In2AlN2Sb (P3m1, no. 156)
functional: HSE06+D3(BJ)
calculated Eg: 0.00 eV

SnGe2SiO8 (Immm)
functional: HSE06@PBE
calculated Eg: 3.82 eV

ScInN2 (P3m1, no. 156), under biaxial strain of +2.4% in the (0001) plane
functional: HSE06 hybrid DFT
calculated Eg: 2.16 eV

grattarolaite (Fe3PO7), under biaxial strain of -1.5% in the (0001) plane
functional: HSEsol
remark: not the ground state
calculated Eg: 3.21 eV

titanium dibromide, free-standing 2D crystal, uniaxial ε = -1.2% along the shortest lattice translation
functional: HSE06 hybrid DFT
calculated Eg: 0.87 eV

H4PF (P6_3mc, no. 186)
functional: PBE0
calculated Eg: 7.07 eV

PtVSi (P6_3/mmc, no. 194), under biaxial strain of +1.5% in the (0001) plane
functional: DFT-LDA
calculated Eg: 0.00 eV

InAl2P3 (P3m1, no. 156), under biaxial strain of -2.4% in the (0001) plane
functional: HSE06 hybrid DFT
calculated Eg: 1.69 eV